* CH3CH2O adsorbed on Rh(111) with a precoverage of 3.0 CH2CHCH2 nm⁻², 1.01 nm² cell: rev-vdW-DF2 minimum adsorbate–surface O–Rh distance 2.12 Å, r_max(C–H), adsorbate-internal bonds 1.12 Å, C–C bond length in the adsorbate 1.51 Å, intramolecular C–O bond length of the adsorbed species 1.43 Å